Calculated properties

* a-InGaZnO4 at a surface coverage of 6.9 OH/nm², reaction O-H* + AlEt3 → O-AlEt2* + C2H6 (first ligand exchange), 1.16 nm² cell: transition-state theory on r²SCAN+rVV10 (remark: this method missed its lab check on barriers; one patch of a glass that a learned potential made) log10(k/s⁻¹) from the adsorbed state at 100 °C 8.0, log10(k/s⁻¹) from the adsorbed state at 200 °C 9.0, log10(k/s⁻¹) from the adsorbed state at 300 °C 9.6, log10(k/s⁻¹) from the adsorbed state at 400 °C 10.0